| Compound | Symmetry | System | Functional | Computed Kane energy E_P of the lowest direct interband transition [eV] |
|---|---|---|---|---|
| zinc aluminum telluride (ZnAl2Te4) | I-4 | gap: HSE06, wavelength: 193, thickness: 500 | r2SCAN | 3.81 |
| F42 Si13 | Pm | - | r2SCAN | 2.68 |